DFT results

DFT (r2SCAN) gives Zr8CN2 [C2/m] an E_f of -0.90 eV/atom.

DFT (PBEsol) predicts that BeHg2Te3 [Cmc21] has an E_f of -0.20 eV/atom.

DFT (LDA) predicts that Ba2Cu3NiP8 [P-4m2] (remark: doubtful: it includes the strain energy of another functional's geometry) has an E_f of -0.56 eV/atom.

OFR2 predicts that Na4BaAs2 [R-3m] (remark: doubtful: it includes the strain energy of another functional's geometry) has an E_f of -0.67 eV/atom.